* α-quartz SiO2(10-10) with 7.6 × 10¹⁴ vicinal silanols cm⁻², etch step (*O)2SiF2 + HCl(g) → (*O)SiClF2 + *OH (HCl breaking the Si-O back bond; once the site has reacted with 1 HF), 1.31 nm² surface cell: r²SCAN+rVV10 (remark: charges from the smooth valence density) transition-state Bader charge q of the reacting silicon atom 3.23 e, transition-state Bader charge q of the reacting oxygen atom -1.54 e, transition-state Bader charge q of the reacting chlorine atom -0.69 e, transition-state Bader charge q of the reacting hydrogen atom 0.65 e